crystal; symmetry; case; theory; remark; highest zone-center phonon frequency [cm⁻¹]
Cd2SeTe; #156; -; DFT-PBEsol; without LO-TO splitting; 187
LiAgAl2Se4; I-42m; -; PET-OMAD-S (machine-learned potential); without LO-TO splitting; 403
Sc2Zr2FeRuCo2; I4mm; +1.2% biaxial strain in the (001) plane; DFT-r2SCAN; without LO-TO splitting; 308
TlSbTeO6; P312; -; DFT (LDA); without LO-TO splitting; 659
anti-CdCl2-type CY2; -; (0001)-plane biaxial strain: -1.6%; BEEF-vdW; without LO-TO splitting; 396
BaCa2OSb2Sr; #107; (001)-plane biaxial strain: -2.4%; PBEsol0; without LO-TO splitting; 318
Ga2MgN4Sn; #25; -; HISS; without LO-TO splitting; 754
AlAsGa2Te3; #8; -; DFT-PBEsol; without LO-TO splitting; 357
AsAu2S4Sb; #1; -3% (010) biaxial strain, out-of-plane dimension fixed; DFT-r2SCAN; without LO-TO splitting; 426
ScZrGa; I4mm; on the lattice of ScZrAl; PET-OMat-S (machine-learned potential); without LO-TO splitting; 200
Al2AsGaP2; #156; under 0.5 GPa pressure; DFT-r2SCAN; without LO-TO splitting; 444
BeCdSSe; #31; +2.4% (001) biaxial strain, out-of-plane dimension fixed; DFT-PBEsol; without LO-TO splitting; 533
CCuLa2Ni; #123; -; PET-OMat-S (machine-learned potential); without LO-TO splitting; 770
Br6GeNa2Sn; #146; -; PET-MAD-S 1.6 (machine-learned potential); "doubtful: the cell's symmetry or starting geometry may have kept it from a lower structure; without LO-TO splitting"; 161
CdSeTe3Zn3; #160; under 8 GPa pressure; DFT-PBEsol; without LO-TO splitting; 257
BaCd3Pt; #107; at the lattice parameters of BaPtIn3; SevenNet-l3i5 (machine-learned potential); without LO-TO splitting; 144